DFT results

Within GW (G0W0 from HSE06), Hg2Zn2SeTe3 (space group P-4m2) is found to have an onset energy of strong light absorption (abs. coeff. 10/μm) of 2.016 eV, a spectral reflectance at 589 nm of 31.77 %, a refractive index at 589 nm of 3.469, an imaginary refractive index (589 nm) of 0.604, a refractive index at 193 nm of 1.973 and an imaginary refractive index (193 nm) of 1.974.